DFT results

monoclinic C10H12Cu2N10O2 (P21/c, #14) by r2SCAN+rVV10 => electron density of states mass 17 m_e, effective density of conduction states at 300 K 1.8e+21 per cm³, distance to the next conduction band of its spin 0.00 eV, hole mass 22 m_e, hole density of states mass 12 m_e, effective density of valence states at 300 K 1e+21 per cm³
NaTb(SO4)2·H2O (P3121) by r2SCAN meta-GGA => electron density of states mass 0.56 m_e, effective density of conduction states at 300 K 1e+19 per cm³, distance to the next conduction band 0.46 eV, hole mass 9.9 m_e, hole density of states mass 18 m_e, effective density of valence states at 300 K 2e+21 per cm³
orthorhombic Hf2Ti (Pnma, #62) by r2SCAN meta-GGA => plasma frequency 2.02 eV, rms Fermi velocity 1.88 ×10⁵ m/s, resistivity times mean free path 24.6 ×10⁻¹⁶ Ω m², lowest plasma frequency 1.95 eV, highest plasma frequency 2.08 eV, resistivity times mean free path along best axis 22.4 ×10⁻¹⁶ Ω m²
Cs2LiAlCl6 (P-3m1) by r2SCAN+rVV10 shifted to the HSE06 gap => refractive index at long wavelengths 1.71, electronic permittivity 2.91, refractive index at 589 nm 1.73, birefringence at long wavelengths 0.001, birefringence at 589 nm 0.001, Abbe number 53
tetragonal FeGaTa4 (P4/mcc, #124) by r2SCAN meta-GGA => resistivity times mean free path along worst axis 34.2 ×10⁻¹⁶ Ω m²
tetragonal Ca5In4Mg (P4/mmm, #123) by r2SCAN meta-GGA => width of hyperbolic range 0.00 eV, mean interband ε2 from 800 to 2500 nm 22
orthorhombic Nb14TaW (Cmmm, #65) by r2SCAN meta-GGA => plasma frequency 7.09 eV, rms Fermi velocity 5.18 ×10⁵ m/s, resistivity times mean free path 5.47 ×10⁻¹⁶ Ω m², lowest plasma frequency 6.59 eV, highest plasma frequency 8.00 eV, resistivity times mean free path along best axis 4.33 ×10⁻¹⁶ Ω m²
triclinic C16H12FNO3 (P-1, #2) by r2SCAN+rVV10 => hole mass (at 6° from b) 7.3 m_e, hole mass (at 9° from c) 33 m_e
triclinic Br8CdCo2Tl (P-1, #2) by HSE06 hybrid DFT => calculated least direct gap 0.47 eV
monoclinic ordered Cs0.5Rb0.5FeSe2 (C2, #5) by r2SCAN+rVV10 shifted to the HSE06 gap => refractive index at long wavelengths 2.32, electronic permittivity 5.40, refractive index at 589 nm 2.65, birefringence at long wavelengths 0.264, birefringence at 589 nm 0.424, onset of direct absorption at 1 per μm 2.37 eV
tetragonal B4Co4U (P42/nmc, #137) by r2SCAN meta-GGA => electrons per atom (filled shells, U 6d) 3.0, band centre from the Fermi level (filled shells, U 6d) -4.43 eV, electrons per atom (filled shells, U 5f) 2.8, band centre from the Fermi level (filled shells, U 5f) -1.21 eV, electrons per atom (filled shells, Co 3d) 7.8, band centre from the Fermi level (filled shells, Co 3d) -2.67 eV
monoclinic Fr2Se2TeV (C2/m, #12) by HSE06 hybrid DFT => sizes of the largest moments within atomic spheres (V) 0.82 μB
monoclinic Ag3BiSe6Y2 (C2/m, #12) by r2SCAN meta-GGA => r2SCAN gap without the coupling 1.27 eV
monoclinic BMgPt3 (C2, #5) by r2SCAN meta-GGA => resistivity times mean free path along worst axis 36.9 ×10⁻¹⁶ Ω m²
monoclinic FeRh2Se4 (C2/m, #12) by r2SCAN meta-GGA => mean spins with what they induce (Fe) 3.8 μB
monoclinic BFe2O4 (Pc, #7) by r2SCAN+U => formation energy -2.0 eV/atom
rhombohedral perovskite AlBiO3 by r2SCAN shifted to the HSE06 gap + SOC => onset of direct absorption at 1 per μm 3.71 eV, calculated onset above band gap 0.00 eV, onset of direct absorption at 10 per μm 3.96 eV, direct absorption at 589 nm 0.00 per μm, efficiency of an ideal solar cell 0.5 μm thick by direct absorption 0.5 %
monoclinic Ni2PtS6 (C2/m, #12) by HSE06 hybrid DFT => calculated least direct gap 0.82 eV, calculated band gap with spin-orbit coupling 0.57 eV, calculated least direct gap with spin-orbit coupling 0.82 eV
orthorhombic Ir2MnZr3 (Cmmm, #65) by r2SCAN meta-GGA => net magnetic moment 0.4 μB/atom
trigonal BaCoO6Pu (P-31c, #163) by HSE06 hybrid DFT => sizes of the largest moments within atomic spheres (Pu) 1.36 μB, sizes of the largest moments within atomic spheres (O) 0.10 μB
clathrate-I Si by r2SCAN shifted to the HSE06 gap => direct absorption at 589 nm 0.0074 per μm, efficiency of an ideal solar cell 0.5 μm thick by direct absorption 9.5 %
orthorhombic AgAlAu4 (Cmmm, #65) by r2SCAN meta-GGA => reflectance (450 nm) 57 %, reflectance (550 nm) 75 %, reflectance (633 nm) 80 %, reflectance (650 nm) 81 %
triclinic C9H9NNaO7PS (P-1, #2) by r2SCAN+rVV10 => volume 10 Å³/atom
tetragonal MgN2Ti (I41/amd, #141) by r2SCAN meta-GGA => nearest neighbours (Ti–N) 2.05 Å, nearest neighbours (Mg–N) 2.12 Å
triclinic C8H7EuO9S (P-1, #2) by r2SCAN+rVV10 => hole density of states mass 11 m_e, effective density of valence states at 300 K 9.1e+20 per cm³, distance to the next valence band of its spin 0.00 eV, distance to the valence top of the other spin 0.09 eV
cubic K3NbTe4 (I-43m, #217) by r2SCAN+rVV10 => field gradient Vzz (K) -1.99 ×10²¹ V/m², field gradient's asymmetry (K) 0.00, quadrupole coupling size (K) 2.90 MHz, highest NQR line (K) 1.45 MHz, field gradient Vzz (Nb) 0.00 ×10²¹ V/m², field gradient Vzz (Te) 3.94 ×10²¹ V/m²
Ag2HgSnSe2S2 (Fmm2) by HSE06 hybrid DFT => calculated band gap 0.6 eV
hexagonal ordered Hf0.5Ti0.5As (P63mc, #186) by r2SCAN meta-GGA => interband ε2 (3 eV) 13, interband ε2 (5 eV) 9.8
tetragonal HfNi3Pt4 (I4/mmm, #139) by r2SCAN meta-GGA => magnetisation 0.28 T, spin polarisation at Fermi level -58 %
monoclinic HfLaN3Ta (P21/m, #11) by r2SCAN meta-GGA => unscreened plasma energy of free electrons 2.75 eV, least unscreened plasma energy over polarisations 2.06 eV, lowest plasmon 14.07 eV, sunlight absorbed by an opaque piece 59 %, daylight through a 10 nm film 43 %, width of hyperbolic range 0.00 eV
tetragonal FeNi12Sb3 (P4/mmm, #123) by r2SCAN meta-GGA => net magnetic moment 0.4 μB/atom
monoclinic Cr3Pd7 (C2/m, #12) by r2SCAN meta-GGA (remark: metallic, and in good metals electrons carry most of the heat) => bulk over shear modulus 2.64, longitudinal sound speed 4.90 km/s, transverse sound speed 2.46 km/s, mean sound speed 2.76 km/s, Debye temperature 335 K, minimum lattice thermal conductivity 0.91 W/(m K)